Computed values

Q: What does PET-OMAD-S+D3(BJ) (machine-learned potential) give for triclinic magnesium bismuth oxide (MgBi4O8) (P-1) (+2% biaxial strain in the (001) plane)?
A: The lowest zone-center optical phonon frequency (negative if imaginary) is 54.82 cm⁻¹.

Q: What does rev-vdW-DF2 give for trigonal ordered HfSSe0.5Te0.5 (P3m1)?
A: The lowest zone-center optical phonon frequency (negative if imaginary) is 24.87 cm⁻¹.

Task: estimate the r2SCAN+D3(BJ)-ATM result for trigonal cesium yttrium lutetium sulfide (Cs2YLuS4) (P-3m1).
Answer: lowest zone-center optical phonon frequency (negative if imaginary) 40.42 cm⁻¹, average high-frequency dielectric constant 4.686, orientationally averaged refractive index in the long-wavelength limit 2.165 and birefringence Δn (ne − no) -0.117

Task: estimate the PBEsol result for defect chalcopyrite MgGa2Se4.
Answer: lowest zone-center optical phonon frequency (negative if imaginary) 75.36 cm⁻¹, average high-frequency dielectric constant 6.852, directionally averaged lattice thermal conductivity κL at 300 K 5.057 W/m·K, basal-plane (⊥ c) lattice thermal conductivity at T = 300 K 4.336 W/m·K, lattice thermal conductivity in the c direction at 300 K 6.498 W/m·K and average lattice thermal conductivity of the isotopically pure crystal at 300 K 5.171 W/m·K